First-principles data

crystal, system, theory, remark, result
pristine p(2×2)-reconstructed Si(100) with buckled dimers, "surface Si atom (bonded to 3 Si, and to N of the adsorbate; 0.2 Å below the adsorbate-free surface's top heavy atom) beside reacted SiH2(NEt2)2 (split into C4H12NSi (on Si) and C4H10N (on Si)), adsorption density 0.42 nm⁻²", HSE06 ΔSCF on r²SCAN+rVV10 geometries, "its lab check passed, but had no case like this; other products may be lower", "Si 2p3/2 core-level binding energy (CLBE, from the surface's pre-adsorption vacuum level, aligned to one measured peak) 104.61 eV; binding energy offset of the silicon 2p3/2 photoemission peak from the substrate's own peak 0.31 eV"
bare Si₀.₅Ge₀.₅(100) in the p(2×2) buckled-dimer reconstruction, "surface Si atom (bonded to 2 Si and Ge, and to F of the adsorbate; 0.5 Å below the adsorbate-free surface's top heavy atom) beside reacted SF6 (split into F3S (on Ge), F (on Ge) and 2 × F (on Si)), adsorption density 0.82 nm⁻²", r²SCAN ΔSCF on r²SCAN+rVV10 geometries, "its lab check passed, but had no case like this; one random arrangement of the alloy; other products may be lower", "Si 2p3/2 core-level binding energy (CLBE, from the surface's pre-adsorption vacuum level, aligned to one measured peak) 105.26 eV; binding energy offset of the silicon 2p3/2 photoemission peak from the substrate's own peak 1.05 eV; initial-state contribution to the Si 2p3/2 core-level shift relative to the substrate peak 0.61 eV; final-state contribution to the Si 2p3/2 core-level shift relative to the substrate peak 0.44 eV"
bare (0001) face of beta-Si₃N₄, "surface Si atom (bonded to 3 N, and to C of the adsorbate; 0.2 Å below the adsorbate-free surface's top heavy atom; one of 2 alike) beside reacted AlMe2(OiPr) (split into Al (on N), 2 × CH3 (on Si) and C3H7O (on Si)), adsorption density 0.67 nm⁻²", HSE06 ΔSCF on r²SCAN+rVV10 geometries, "its lab check passed, but had no case like this; the surface is metastable, as it has a lower form; other products may be lower", "Si 2p3/2 core-level binding energy (CLBE, from the surface's pre-adsorption vacuum level, aligned to one measured peak) 106.95 eV; binding energy offset of the silicon 2p3/2 photoemission peak from the substrate's own peak 0.14 eV"